* pristine GaN(10-10), Cl atom (bonded to 2 Ga of the surface) of reacted Si2Cl6 (split into Cl4Si2 (on Ga and N) and 2 × Cl (on Ga)), coverage 1.01 per nm²: PBEsol ΔSCF on r2SCAN+rVV10 geometries (remark: its lab check passed, but had no case like this; other products may be lower) Cl 2p3/2 binding energy (referenced to the vacuum level of the adsorbate-free surface, calibrated to one measured line) 204.03 eV
* transfer of one nitrogen atom from adsorbed MoN(PF3)3 to the Mo/N-terminated β-Mo2N(001) surface to leave adsorbed Mo(PF3)3: harmonic transition-state theory on RPBE//rev-vdW-DF2 (remark: the program warned about an electronic state) base-10 logarithm of the forward reaction rate constant in s⁻¹ at 200 °C 13.0, base-10 logarithm of the forward reaction rate constant in s⁻¹ at 300 °C 13.1, base-10 logarithm of the forward reaction rate constant in s⁻¹ at 400 °C 13.1
* SnO2 (P42/mnm) with a substitutional manganese concentration of 1.1×10²¹ cm⁻³ (4.17% of the tin positions), periodic array of neutral dopants, at the undoped r2SCAN lattice, no spin-orbit coupling: TASK on r2SCAN geometries (remark: not checked against measurements) root-mean-square matrix element for electron scattering by dopants, multiplied by the cell volume, at wavevector transfer 0.65 Å⁻¹ and 1.50 eV from the band edge 81 eV Å³
* Si-Si cleavage by HF2⁻(aq) in silicon modeled as the SiH3-SiH3 cluster, 1 further explicit water, etchant at 1 mol/L, associative path: PBE0-D3(BJ)/SMD//B3LYP-D4 (remark: this method missed its lab check; with so few waters the barrier may be far off) Gibbs free energy of activation ΔG‡ at 25 °C for the greatest climb from the reactants or any previously reached minimum 99.2 kJ/mol, decadic logarithm of the Eyring–Polanyi rate per bond in s⁻¹ at 25 °C with etchant at 1 mol dm⁻³ -4.6